Calculated properties

## hexagonal Zr4AuGaN2 [P-6m2, No. 187]
HSE12 results
electronic DOS in a window of about ±0.4 eV centered on the Fermi energy: 0.294 states/eV per atom

## Ti5Sn3 [P63/mcm], Ge substituting for Sn, 1 in 12
HSEsol results
electronic DOS in a window of about ±0.4 eV centered on the Fermi energy: 0.494 states/eV per atom

## cubic Ag3Sn [Pm-3m, No. 221], Au-on-Ag substitution (Au(Ag)), 1/24 substitution
HSE06 hybrid DFT results
remark: doubtful
electronic DOS in a window of about ±0.4 eV centered on the Fermi energy: 0.250 states/eV per atom

## tetragonal Pt9Zn2In [P4/mmm, No. 123]
r²SCAN+SOC results
electronic DOS in a window of about ±0.4 eV centered on the Fermi energy: 0.743 states/eV per atom

## rhombohedral Ba3Ti4O9 [R-3m, No. 166], Cs-on-Ba substitution (Cs(Ba)) (12-fold site), 1/6 substitution
SCAN results
electronic DOS in a window of about ±0.4 eV centered on the Fermi energy: 0.275 states/eV per atom
spin polarization near E_F: 72.90 %
net spin magnetization integrated over the cell: 6.993 μ_B
largest atomic spin magnetic moment: 0.819 μ_B

## monoclinic Mo3Ge4Si2 [C2/m, No. 12], neutral Mo-site vacancy (V(Mo)) (next to 5 Ge and 5 Si), cell size N_atoms = 27
DFT (PBEsol) results
electronic DOS in a window of about ±0.4 eV centered on the Fermi energy: 0.205 states/eV per atom

## tetragonal Ti3VMn4 [P4/mmm, No. 123], neutral antisite vanadium on the Mn sublattice (8-fold site), cell size N_atoms = 32
DFT (PBEsol) results
electronic DOS in a window of about ±0.4 eV centered on the Fermi energy: 1.022 states/eV per atom
spin polarization near E_F: 1.77 %
net spin magnetization integrated over the cell: 0.269 μ_B
largest atomic spin magnetic moment: 0.489 μ_B

## tetragonal Hf2Zr3Ti5Zn10 [I4mm, No. 107]
r²SCAN+rVV10 results
electronic DOS in a window of about ±0.4 eV centered on the Fermi energy: 0.544 states/eV per atom
enthalpy of mixing ΔH_mix from the P4/mmm end members HfZr4Zn5 and HfTi4Zn5: 10.43 meV atom⁻¹

## cubic Pd3TlH [Pm-3m, No. 221]
MGGAC results
electronic DOS in a window of about ±0.4 eV centered on the Fermi energy: 0.114 states/eV per atom

## orthorhombic Mo3WCr2Pd2N2 [Fmmm, No. 69]
r2SCAN meta-GGA results
remark: doubtful
electronic DOS in a window of about ±0.4 eV centered on the Fermi energy: 0.791 states/eV per atom
spin polarization near E_F: 9.68 %
largest atomic spin magnetic moment: 2.572 μ_B
enthalpy of mixing ΔH_mix from the P4/mmm end members Mo2CrPdN and W2CrPdN: -16.74 meV atom⁻¹

## orthorhombic SrLaSi3 [Cmcm, No. 63], neutral antisite La on the Sr sublattice (La(Sr)), cell size N_atoms = 30
HSE06 hybrid DFT results
electronic DOS in a window of about ±0.4 eV centered on the Fermi energy: 0.453 states/eV per atom

## tetragonal WCoGe2Si2 [P4/mmm, No. 123], Ga-on-Si substitution (Ga(Si)), doped with 12.5% gallium
vdW-DF-cx results
electronic DOS in a window of about ±0.4 eV centered on the Fermi energy: 0.331 states/eV per atom